When Al2Te3 (phase not stated) is measured, the formation enthalpy is -78 kcal/mol (298 K, combustion microbomb calorimetry).
Task: estimate the DFT-r2SCAN result for aluminum telluride (Al<sub>2</sub>Te<sub>3</sub>) in Cc.
Answer: formation energy -0.54 eV/atom